Simulation summary

ruthenium thermal ALD on Ru(0001), precursor RuCl4, second reactant O2, third reactant H2, doses: 10 Pa for 2 s then 100 Pa for 10 s then 100 Pa for 10 s, with 5 s purges by a mean-field microkinetic model on RPBE//rev-vdW-DF2 (worse than guessing on published processes) (remark: this model missed its lab check; self-limited growth) -> net Ru growth per cycle (200 °C) 0.15 atoms/nm², net Ru growth per cycle (300 °C) 1.0 atoms/nm²
thermal ALD of RuSi on Ru/Si-terminated CsCl-type RuSi(110) from Ru(chd)(CO)3, then Si3H8, doses: 10 Pa for 2 s then 100 Pa for 10 s, with 5 s purges, chd: 1,3-cyclohexadiene by a mean-field microkinetic model on rev-vdW-DF2 (worse than guessing on published processes) (remark: this model missed its lab check; growth from the precursor alone may be false; the model has no sink for the precursor's carbon, so any that stays limits growth; unlimited, CVD-like growth from an endless supply of gas, off the film's composition, with solid SiC favoured) -> net Ru growth per cycle (400 °C) 0.74 atoms/nm², net Si growth per cycle (400 °C) 1.1 atoms/nm²